First-principles data

GaN(0001) at θ(Cl) = 0.75 ML with respect to top-layer Ga, reaction GaH* + Cl* + H2(g) → GaH2* + HCl(g) at a top Ga atom (originally bonded to 3 N and 2 Cl), surface unit cell of 1.05 nm²; r²SCAN+rVV10 (remark: not checked against measurements; a state may be metastable; the polar slab has an unscreened field); ΔE of ligand uptake: 4.04 eV